Calculated properties

Li$_2$CuBN$_2$ (space group P4$_2$/mnm); r2SCAN; formation energy from the elements: -0.65 eV atom⁻¹
SrI$_2$ (space group Pnma); r²SCAN+rVV10; formation energy from the elements: -1.92 eV atom⁻¹; vs expt.: SrI2 (Pbca): formation enthalpy -134 kcal/mol (single crystal, 298 K)
MnCrS$_2$ (space group C2/m); r2SCAN; formation energy from the elements: -0.96 eV atom⁻¹
Cs2PtBi2 (space group Cmcm), no spin; r²SCAN+rVV10; formation energy from the elements: -0.48 eV atom⁻¹